| crystal | case | theory | Si-O distance (bond to the leaving group) [Å] | magnitude of the imaginary frequency [cm-1] | Si-F distance (forming bond) [Å] | angle between the forming bond and the bond to the leaving group [degrees] |
|---|---|---|---|---|---|---|
| first transition state in the aqueous cleavage of the Si-O bond of Si(CH3)3-OSiH3 (a cluster model of a low-k organosilicate) by HF2⁻ | 3 further explicit waters, etchant at 1 mol/L, associative path; at this point: Si-F forms | B3LYP-D4/C-PCM | 1.807 | 114 | 2.279 | 173 |